In$_5$Cl$_9$ [R$\bar{3}$c] (at p = 1.5 GPa) was studied in vdW-DF2, where its harmonic mean of the directional hole effective masses equals 1.871 m_e. Within r²SCAN, Al$_5$GaN$_6$ [P4/mmm] (at the lattice parameters of Al$_5$InN$_6$) (remark: doubtful) is found to have a harmonic mean of the directional hole effective masses of 0.555 m_e.